Simulation summary

Calculations on ScPdNi4 [F-43m] with r2SCAN yield a heat of formation of -0.36 eV per atom.